compound	system	functional	remark	ΔE_sub of W relative to the most stable W state there [eV]	energy of the W–vacancy complex on Mo sites above the most stable W configuration there [eV]	relative stability of the W interstitial/interstitialcy (energy above the lowest-energy W state there) [eV]
W diffusion along the coincidence interface of Mo(001) with TiN(001)	domain-matched at 8:9 surface unit cells, 45° twist, TiN carrying strains of -0.7% and -0.7%	RPBE	the same calculation in r2SCAN missed its lab check; an idealized interface	0.00	0.38	1.64